First-principles data

## ZrTiN2 (R-3m), +1% biaxial strain in the (0001) plane
GGA-PBEsol results
density of states within about 0.2 eV of the Fermi energy: 0.396 states/eV per atom
ΔE vs. the undeformed cell: 2.880 meV/atom
mean in-plane stress σ_∥ (positive = tensile): 4.551 GPa

## GeC2O6 (C2, No. 5)
GGA-PBE results
bulk modulus K: 121 GPa